When CdHgBr2I2 [Pmm2] is calculated with PBE+D3(BJ), the cell volume per atom is 36.6 Å³/atom.
When BCoNb [No. 189] is calculated with LDA (remark: doubtful), the cell volume per atom is 10.5 Å³/atom.
When AlC₂TaTi₂ [No. 194] (-3.6% biaxial strain in the (0001) plane) is calculated with PET-OMat-S (machine-learned potential), the cell volume per atom is 12.4 Å³/atom.
We ran PET-MAD-S 1.6 (machine-learned potential) on PdAuAl4 [R-3m] (at 7.5 GPa) and found that its cell volume per atom is 16.7 Å³/atom.